MnCsTe₂ (P1̄, no. 2), neutral Te monovacancy (3-fold site), 32-atom supercell by HSE06 hybrid DFT (remark: doubtful: the moment doesn't fit the electron count, so bands are partly filled on this k-mesh) -> calculated maximum bandgap in the neighbourhood of the Fermi energy 0.506 eV, calculated energy gap between occupied and unoccupied states 0.000 eV, M_tot per cell 1 Bohr magnetons, max. atomic spin moment m_s 4.398 Bohr magnetons
PdMoHf₂ (P4/mmm, no. 123), (110)-oriented surface, 4.7 Å thick film by r2SCAN meta-GGA -> WF 4.18 eV
Al₅Rh₄Ru (P4/mmm, no. 123), (101)-oriented surface, 5.8 Å thick film by HSE06 hybrid DFT -> calculated E_g 0.00 eV
Mo₃W₂Nb₂ (C2/m, no. 12), (001)-oriented surface, 14.1 Å thick film by SG4 (remark: doubtful: it includes the strain energy of another functional's geometry) -> specific surface energy 3.73 J m-2